Simulation summary

1. NiRhIrPt in P4mm: r2SCAN volume 13 Å³ per atom
2. La₂SnSb₄ in P-4m2: r²SCAN+rVV10 permittivity at 633 nm (ε1) 5.3, permittivity at 633 nm (ε2) 12
3. Rb2NaCrBr6 in Fm-3m: r²SCAN+U+rVV10 shifted to the HSE06 gap refractive index at long wavelengths 1.85, electronic permittivity 3.44, refractive index at 589 nm 1.93, Abbe number 14, onset of direct absorption at 1 per μm 3.25 eV, theoretical onset above band gap 0.52 eV
4. Ag₄AuIn in C2/m: r2SCAN reflectance (450 nm) 67 %, reflectance (550 nm) 72 %, reflectance (633 nm) 85 %, reflectance (650 nm) 86 %